At the DFT-r2SCAN level, cleavage along the (110) plane of titanium monosilicide [Pnma] (FeB-type structure, axes b < c < a) (remark: this method missed its lab check; leaves out plastic flow and lattice trapping) shows a Griffith mode-I fracture toughness (lowest over the crack front's directions) of 1.02 MPa m^0.5 and a Griffith mode-I fracture toughness (highest over the crack front's directions) of 1.05 MPa m^0.5.
At the DFT-r2SCAN level, cleavage along the (210) plane of zirconium nitride [Fm-3m] (remark: this method missed its lab check; r2SCAN probably overstates the clean faces' magnetism; leaves out plastic flow and lattice trapping) shows a Griffith mode-I fracture toughness (lowest over the crack front's directions) of 1.31 MPa m^0.5 and a Griffith mode-I fracture toughness (highest over the crack front's directions) of 1.35 MPa m^0.5.